Computed values

With rev-vdW-DF2//r2SCAN+rVV10, we obtain for the reaction CHO2* → H* + CO2 at a full inhibitor layer of HCOOH (bound by HCOOH → CHO2* + ½ H2; 7.6 per nm²) on pristine Ru(0001) (1.57 nm² cell) (remark: r2SCAN+rVV10 missed its lab check on layers' densities and losses) an E_rxn, adsorbed final state of 0.88 eV, an energy of reaction to the separated products of 0.89 eV and a desorption energy of the gaseous by-product of 0.01 eV.